Simulation summary

Zn-site Al in Li2ZnSi (P-3m1, #164) (substituted fraction x = 1/18) was studied in BEEF-vdW (remark: doubtful), where its substitutional energy equals 0.27 eV.
Sr-site K in Sr2ScPd7P3 (I-4m2, #119) (substituted fraction x = 1/4) was studied in DFT-PBEsol, where its substitutional energy equals 2.28 eV.
Within DFT-r2SCAN, Fe substituting for Se in SrSeO3 (Pnma) (1 in 8) is found to have a substitutional energy of 0.50 eV.
Within DFT-r2SCAN, Hf substituting for Ta in TaRhCo4 (F-43m) (1 in 4) is found to have a substitutional energy of -0.61 eV.
Within optB88-vdW, Rh-site Pt (next to 8 Al and 6 Rh) in Rh4CuAl3 (Pmmm, #47) (substituted fraction x = 1/16) (remark: doubtful: it includes the strain energy of another functional's geometry) is found to have a substitutional energy of -0.09 eV.
Within r²SCAN+SOC, Sr substituting for La in LaPt2B (P3212) (1 in 9) (remark: doubtful: it includes the strain energy of another functional's geometry) is found to have a substitutional energy of 0.72 eV.
Within DFT-PBEsol, Ag-site Pt (site 3 of 5) in Ag5In3 (P3m1, #156) (substituted fraction x = 1/20) (remark: doubtful) is found to have a substitutional energy of 0.20 eV.
Si-site Sn (site 5 of 8) in GeSi4C2 (Cm, #8) (substituted fraction x = 1/24) was studied in r²SCAN+SOC (remark: doubtful: it includes the strain energy of another functional's geometry), where its substitutional energy equals 1.87 eV.
Se-site As (site 2 of 2) in MoSeTe (Imm2, #44) (substituted fraction x = 1/8) was studied in DFT (LDA) (remark: doubtful: it includes the strain energy of another functional's geometry), where its substitutional energy equals 1.29 eV.
Au-site Ag (next to 2 In and 4 Sn) in Au4InSn5 (C2/m, #12) (substituted fraction x = 1/20) was studied in optPBE-vdW (remark: doubtful: it includes the strain energy of another functional's geometry), where its substitutional energy equals 0.56 eV.
Within PET-OMAD-S+D3(BJ) (machine-learned potential), Ba substituting for K in Rb3KAg2Sb2 (Pm) (1 in 4) is found to have a substitutional energy of -0.57 eV.
Ta-site Nb (site 1 of 4) in Ta15W (Pm-3m, #221) (substituted fraction x = 1/30) was studied in DFT-r2SCAN, where its substitutional energy equals 0.02 eV.
Within DFT-HSE06, Cu-site Li in Zr5CuSb3 (P63/mcm, #193) (substituted fraction x = 1/4) is found to have a substitutional energy of 0.93 eV.
Within PET-OMAD-S (machine-learned potential), Pt-site W in Ti3Pt (Pm-3n, #223) (substituted fraction x = 1/8) is found to have a substitutional energy of 2.76 eV.
Within r²SCAN+SOC, C-site B (site 2 of 7) in TiHf5NbC7 (Cm, #8) (substituted fraction x = 1/21) (remark: doubtful: it includes the strain energy of another functional's geometry) is found to have a substitutional energy of 1.00 eV.
Within DFT (LDA), Mg-site Ag in SrMg2Cu2Sn2 (R-3m, #166) (substituted fraction x = 1/8) (remark: doubtful: it includes the strain energy of another functional's geometry) is found to have a substitutional energy of 0.24 eV.
Yb-site Sc (20-fold site) in YbCuAl2 (C2/m, #12) (substituted fraction x = 1/9) was studied in DFT-r2SCAN, where its substitutional energy equals 0.32 eV.
Y-site Ti (site 1 of 3) in Y6NiI10 (P-1, #2) (substituted fraction x = 1/12) was studied in DFT-r2SCAN, where its substitutional energy equals 1.86 eV.
P-site Sb in BSi2P (I-42d, #122) (substituted fraction x = 1/16) was studied in DFT-PBEsol, where its substitutional energy equals 1.84 eV.
Within DFT-HSE06, Ag-site Li (13-fold site) in BaMg2Ag4Zn (R-3m, #166) (substituted fraction x = 1/16) is found to have a substitutional energy of -0.02 eV.
Within mBEEF, Mo substituting for Ta (next to 6 Ir, 5 Si and 4 Ta) in ZrTa3Ir4Si4 (Pm) (1 in 6) (remark: doubtful: it includes the strain energy of another functional's geometry) is found to have a substitutional energy of 0.73 eV.
Within DFT-HSE06, Ti-site Cr in TiAlN (I-4m2, #119) (substituted fraction x = 1/10) is found to have a substitutional energy of 0.82 eV.
Within SevenNet-0 (machine-learned potential), Ge substituting for Si in Fe2Si (P-3m1) (1 in 12) is found to have a substitutional energy of 0.91 eV.
W-site Na in hexagonal tungsten disilicide (P6222, #180) (substituted fraction x = 1/9) was studied in DFT-r2SCAN, where its substitutional energy equals 3.27 eV.
Vanadium-site Sn in CV2 (P-3m1, #164) (substituted fraction x = 1/18) was studied in r²SCAN+SOC, where its substitutional energy equals 3.30 eV.
Cs-site Sr in Cs2Hg3I8 (P1, #1) (substituted fraction x = 1/4) was studied in DFT-PBEsol (remark: doubtful), where its substitutional energy equals -0.41 eV.
Within optB88-vdW, Sb-site As (site 1 of 3) in SbTe (P-3m1, #164) (substituted fraction x = 1/24) (remark: doubtful: it includes the strain energy of another functional's geometry) is found to have a substitutional energy of 0.38 eV.
Within optB88-vdW, B-site Si in Ga2AlBN4 (P-42m, #111) (substituted fraction x = 1/4) (remark: doubtful: it includes the strain energy of another functional's geometry) is found to have a substitutional energy of 0.69 eV.
Within PET-OMat-S (machine-learned potential), As-site Se (site 2 of 2) in In7As2Sb5 (P1, #1) (substituted fraction x = 1/4) is found to have a substitutional energy of -0.47 eV.
Within rVV10, Zr-site Sb in ZrTiTe4 (P2/m, #10) (substituted fraction x = 1/4) is found to have a substitutional energy of 2.63 eV.
B-site C in Sc2TiRh5B2 (P4/mbm, #127) (substituted fraction x = 1/8) was studied in BLYP (remark: doubtful: it includes the strain energy of another functional's geometry), where its substitutional energy equals 1.98 eV.
Within DFT-PBEsol, V substituting for Ti in TiAl2 (I41/amd) (1 in 8) is found to have a substitutional energy of 0.80 eV.